Simulation summary

With r2SCAN+rVV10 on rev-vdW-DF2 geometries, we obtain for an ordered monolayer of the alcohol C8H18O (R-OH → RO* + ½ H2, R = octyl) on bare (111)-oriented gold surface (5.49 molecules per nm², 2 per cell) (remark: not checked against measurements; without the herringbone reconstruction) an energy change per molecule on reaction of the gas with the uncoated surface (negative if energy is released) of 0.19 eV and a Φ_bare of 5.28 eV.

Calculations on an ordered monolayer of the sulfonic acid C12H26O3S (R-SO3H → RSO3* + H*, R = dodecyl, H* on a surface anion) on uncovered (0001) surface of the hexagonal phase of La₂O₃ (4.99 molecules per nm², 2 per cell) with optB88-vdW on rev-vdW-DF2 geometries (remark: not checked against measurements; includes a rearrangement of the surface) yield an energy change per molecule on reaction of the gas with the uncoated surface (negative if energy is released) of -3.18 eV.

With rev-vdW-DF2, we obtain for an ordered monolayer of the thiol C11H24S (R-SH → RS* + H*, R = undecyl, H* on a surface anion) on clean rutile TiO₂(110) (3.49 molecules per nm², 2 per cell) (remark: not checked against measurements; sensitive to the slab's thickness; protons moved, so the layer isn't quite the equation's product) an energy change per molecule on reaction of the gas with the uncoated surface (negative if energy is released) of -1.63 eV and an area-normalised energy of reaction between the uncoated substrate and the vapour (negative when exothermic) of -5.7 eV/nm².

With rev-vdW-DF2, we obtain for an ordered monolayer of the carboxylic acid C7H6O2 (R-COOH → RCOO* + ½ H2, R = phenyl) on bare (111)-oriented aluminum surface (4.84 molecules per nm², 2 per cell) (remark: not checked against measurements; a thicker slab binds a little more weakly) an energy change per molecule on reaction of the gas with the uncoated surface (negative if energy is released) of -2.14 eV and an area-normalised energy of reaction between the uncoated substrate and the vapour (negative when exothermic) of -10.4 eV/nm².